Computed values

According to PBEsol, Mg3S2Se (space group P3m1) (remark: without LO-TO splitting) has a highest phonon wavenumber at q = 0 (without LO–TO splitting) of 392 cm-1.
According to PBE, InAlNSb (space group Pmm2) (remark: without LO-TO splitting) has a highest phonon wavenumber at q = 0 (without LO–TO splitting) of 698 cm-1.
At the MACE-MPA-0 (machine-learned potential) level, Ti6GaAlC2 (space group P4/mmm) (remark: without LO-TO splitting) shows a highest phonon wavenumber at q = 0 (without LO–TO splitting) of 603 cm-1.
At the PET-OMAD-S (machine-learned potential) level, a sheet of germanium(II) selenide (+1.5% biaxial strain in its plane) (remark: without LO-TO splitting) shows a highest phonon wavenumber at q = 0 (without LO–TO splitting) of 234 cm-1.
At the PBE level, cotunnite strontium difluoride (remark: without LO-TO splitting) shows a highest phonon wavenumber at q = 0 (without LO–TO splitting) of 353 cm-1. In experiments on SrF2 (fluorite, Fm-3m), the highest zone-centre phonon is 383 cm⁻¹ (300 K).
According to PBEsol, L10 FeNi (space group P4/mmm) (-1% biaxial strain in the (001) plane) (remark: without LO-TO splitting) has a highest phonon wavenumber at q = 0 (without LO–TO splitting) of 301 cm-1.
According to r2SCAN+rVV10, platinum(IV) selenide (space group P-3m1) (on the lattice of PtS2) (remark: doubtful: it relaxed to a cell whose proportions differ from the given one's by over 8%; without LO-TO splitting) has a highest phonon wavenumber at q = 0 (without LO–TO splitting) of 238 cm-1.
According to PBEsol, CdZn3S2Se2 (space group R3m) (+2.4% biaxial strain in the (11-20) plane) (remark: without LO-TO splitting) has a highest phonon wavenumber at q = 0 (without LO–TO splitting) of 315 cm-1.